## a single Ru adatom on W(211)
transition-state theory on RPBE with PBEsol's prefactor results
remark: the same calculation in r2SCAN+rVV10 missed its lab check on barriers; the prefactor is assumed, and may be tenfold off
atomic exchange rate per path, adatom with surface atom, at 25 °C: 1.1e-18 s⁻¹
atomic exchange rate per path, adatom with surface atom, at 100 °C: 1.4e-12 s⁻¹
atomic exchange rate per path, adatom with surface atom, at 250 °C: 1.3e-05 s⁻¹
atomic exchange rate per path, adatom with surface atom, at 400 °C: 0.092 s⁻¹

## isolated Ir adatom on strained Cu(110) (in-plane ε_xx = ε_yy = −3%)
transition-state theory on RPBE with r²SCAN+rVV10's prefactor results
remark: not checked against measurements; the adatom is metastable, as it's lower once it enters or rearranges the surface; the adatom is partly embedded, or the surface buckles under it; the prefactor is assumed, and may be tenfold off; only a scale, as the barrier is under 3 kT
atomic exchange rate per path, adatom with surface atom, at 25 °C: 1.5e+12 s⁻¹
atomic exchange rate per path, adatom with surface atom, at 100 °C: 1.9e+12 s⁻¹
atomic exchange rate per path, adatom with surface atom, at 250 °C: 2.5e+12 s⁻¹
atomic exchange rate per path, adatom with surface atom, at 400 °C: 2.9e+12 s⁻¹

## single Ru adatom on Mo(110) with Sn in a quarter of its top layer
transition-state theory on RPBE with r²SCAN+rVV10's prefactor results
remark: not checked against measurements; the added element's arrangement is assumed; the prefactor is assumed, and may be tenfold off
atomic exchange rate per path, adatom with surface atom, at 25 °C: 0.20 s⁻¹
atomic exchange rate per path, adatom with surface atom, at 100 °C: 74 s⁻¹
atomic exchange rate per path, adatom with surface atom, at 250 °C: 61000 s⁻¹
atomic exchange rate per path, adatom with surface atom, at 400 °C: 2.5e+06 s⁻¹

## single Co adatom on Ta(110) with Al in a quarter of its top layer
transition-state theory on r²SCAN+rVV10 results
remark: not checked against measurements; the added element's arrangement is assumed; the prefactor is assumed, and may be tenfold off
atomic exchange rate per path, adatom with surface atom, at 25 °C: 9e-08 s⁻¹
atomic exchange rate per path, adatom with surface atom, at 100 °C: 0.00087 s⁻¹
atomic exchange rate per path, adatom with surface atom, at 250 °C: 30 s⁻¹
atomic exchange rate per path, adatom with surface atom, at 400 °C: 9900 s⁻¹

## a single Ir adatom on Ir(111) with Au in a quarter of its top layer
transition-state theory on r²SCAN+rVV10 results
remark: not checked against measurements; the added element's arrangement is assumed; the prefactor is assumed, and may be tenfold off
atomic exchange rate per path, adatom with surface atom, at 25 °C: 3.7e-11 s⁻¹
atomic exchange rate per path, adatom with surface atom, at 100 °C: 1.5e-06 s⁻¹
atomic exchange rate per path, adatom with surface atom, at 250 °C: 0.25 s⁻¹
atomic exchange rate per path, adatom with surface atom, at 400 °C: 200 s⁻¹